{"formula": "the reaction SiH3CH3* → CH3* + SiH3* on Si-terminated NiSi2(111) precovered with 9.5 Cl per nm²", "case": "1.15 nm² cell", "xc": "harmonic transition-state theory on optB88-vdW//rev-vdW-DF2", "remark": "the same calculation in rev-vdW-DF2 missed its lab check on clean surfaces' barriers; the surface itself rearranges; the layer rearranges into a higher form than its reference, and a lower one may exist; the barrier may be too high, as the path starts above the reactants' lowest state", "log10 of the reverse rate constant in s⁻¹ at 300 °C, per site at unit coverages": -3.6}
{"formula": "fluorinated Y2O3(111) surface of the bixbyite phase at a F coverage of 3.1 nm⁻²", "case": "ligand transfer F* + SiHCl(CH3)2 → Cl* + SiHF(CH3)2, which hands Cl to a top Y atom (originally bonded to 3 O and 3 F), 1.94 nm² cell", "xc": "transition-state theory on rev-vdW-DF2//r²SCAN+rVV10", "remark": "r2SCAN+rVV10 missed its lab check on barriers", "log10 of the reaction rate per free site (s⁻¹) from the gas at 1 Torr and 150 °C": -6.0, "log10 of the reaction rate per free site (s⁻¹) from the gas at 1 Torr and 250 °C": -4.7, "log10 of the reaction rate per free site (s⁻¹) from the gas at 1 Torr and 350 °C": -3.8}
{"formula": "non-crystalline In–Ga–Zn oxide with [In]:[Ga]:[Zn] = 3:2:1", "case": "O atom (bonded to 4 In at 2.13 to 2.30 Å), defect-free, quenched sample 3", "xc": "HSE06 on r²SCAN geometries", "remark": "such values missed their lab check; a learned potential made the glass", "electric quadrupole coupling constant C_Q of the O-17 nucleus [MHz]": -1.59}
{"formula": "atomic Al on Al-precovered Rh(211) (5.6 Al/nm²)", "case": "1.78 nm² cell", "xc": "rev-vdW-DF2", "remark": "this method missed its lab check on clean surfaces; the clean surface's cell may differ in width", "ΔΔE_ads vs. clean surface (positive = weaker binding) [eV]": 0.74}